First-principles data

HSE06+D3 run on monoclinic C22H16N2 (space group P21/c, monoclinic) finished: calculated band gap E_g = 2.7 eV
r²SCAN run on rhombohedral BiHfMg2O6 (space group R3, rhombohedral), +2.4% (0001) biaxial strain finished: D(E) averaged from about 0.2 eV below to about 0.2 eV above E_F = 0.486 states/eV per atom, avg. in-plane stress (+ = tension) = 7.057 GPa
PET-OMat-S (machine-learned potential) run on tetragonal Pb3NiBa (space group I4mm, tetragonal) finished: elastic stiffness coefficient c44 = 16.91 GPa, polycrystalline Poisson's ratio ν (Hill average) = 0.316, longitudinal wave speed c_L in a polycrystal = 2.726 km/s, speed of sound (shear waves, polycrystal) = 1.414 km/s, Debye temperature (elastic) = 153.4 K
PET-OMat-S (machine-learned potential) run on cubic Mg3Ni (space group Pm-3m, cubic) finished: ΔE_f = 0.0 eV atom⁻¹
GGA-PBEsol run on orthorhombic Pd3Co3Fe (space group Imm2, orthorhombic), P = 8 GPa finished: lattice parameter along the a axis = 2.610 Å, unit cell dimension b = 3.503 Å, unit-cell edge length c = 18.48 Å, ρ = 10.85 g/cc, average nearest-neighbor distance ⟨d_NN⟩ = 2.462 Å, minimum distance from Co to its nearest neighbors = 2.330 Å
HSE run on orthorhombic Nb6PbS16 (space group Amm2, orthorhombic) finished: D(E) averaged from about 0.4 eV below to about 0.4 eV above E_F = 0.178 states/eV per atom
SCAN+rVV10 run on Mo2VSi2 (space group P4/mbm), on the lattice of Ti2VSi2 finished: D(E) averaged from about 0.2 eV below to about 0.2 eV above E_F = 0.758 states/eV per atom
HSE run on orthorhombic Cu2W2NbTa3 (space group Pmm2, orthorhombic) finished: mean atomic volume = 16 Å³/atom
r²SCAN+rVV10 run on triclinic C8H6CrS4 (space group P-1, triclinic) finished: average electron effective mass = 1.76 m₀
MACE-MPA-0 (machine-learned potential) run on monoclinic HfCu2SSe2 (space group C2/m, monoclinic) finished: lowest optical phonon frequency at Γ (imaginary shown as negative) = 43.94 cm^-1
MACE-MPA-0 (machine-learned potential) run on tetragonal SiTe3 (space group P4/mmm, tetragonal) finished: bulk modulus B_0 = 37 GPa
B1WC run on triclinic C14H18Br2N2Pd (space group P-1, triclinic), P = 4 GPa finished: calculated direct gap E_g,dir = 3.804 eV
HSE run on triclinic Ag2SrSiO3Se (space group P1, triclinic) (remark: doubtful) finished: calculated direct gap E_g,dir = 2.100 eV, harmonic average of the effective mass of holes over crystal directions = 0.774 m₀
GAM run on triclinic C14H18Br2At2N2 (space group P-1, triclinic), -1.5% strain applied along the [100] axis finished: calculated direct gap E_g,dir = 2.324 eV
DFT-LDA run on cubic Cu4PtNb (space group F-43m, cubic), +1.2% (001) biaxial strain finished: D(E) averaged from about 0.2 eV below to about 0.2 eV above E_F = 0.599 states/eV per atom
PET-OMat-S+D3(BJ) (machine-learned potential) run on triclinic C6H6N2O2Te (space group P-1, triclinic), P = 2 GPa finished: mean atomic volume = 10 Å³/atom
GGA-PBEsol run on hexagonal Ni5Pr (space group P6/mmm, hexagonal) finished: spin polarisation near the Fermi level = -3.98 %, highest spin moment of any atom = 0.224 μB
r²SCAN run on Pb2CdSnTe4 (space group Imma), Imma order with 46% unlike pairs finished: energy per atom referenced to the Cmmm atomic arrangement = -13.90 meV/atom
PET-OMat-S (machine-learned potential) run on tetragonal Pd2CoMgB (space group P4/mmm, tetragonal) finished: lowest optical phonon frequency at Γ (imaginary shown as negative) = 48.78 cm^-1
r²SCAN run on Cu3AgTiTe4 (space group I222), -1.6% biaxial strain in the (001) plane finished: lattice parameter along the a axis = 5.902 Å, unit cell dimension b = 6.135 Å, unit-cell edge length c = 12.21 Å, ρ = 6.435 g/cc, average nearest-neighbor distance ⟨d_NN⟩ = 2.577 Å, minimum distance from Ti to its nearest neighbors = 2.674 Å
HSE run on triclinic Na3BrI2 (space group P1, triclinic), P1 ordered phase, 50% dissimilar pairs finished: calculated band gap E_g = 4.7 eV
r²SCAN run on Mo2Al2C (space group P63/mmc) finished: ρ = 5.898 g/cc, average nearest-neighbor distance ⟨d_NN⟩ = 2.310 Å, lattice parameter along the a axis = 3.008 Å, unit-cell edge length c = 18.53 Å, average Al-site bond length (10 nearest neighbors) = 2.887 Å
GGA-PBEsol run on orthorhombic Mn3BaO4 (space group Cmmm, orthorhombic) finished: mean atomic volume = 15 Å³/atom
r²SCAN run on orthorhombic ZrGe (space group Pnma, orthorhombic), P = 8 GPa finished: mean atomic volume = 18 Å³/atom